DFT results

When ordered Zn2Sn0.5Ge0.5O4 (C2/m) is calculated with r2SCAN+D3(BJ), the ΔE_mix vs. Imma Zn2GeO4 and Imma Zn2SnO4 is -2.363 meV/atom.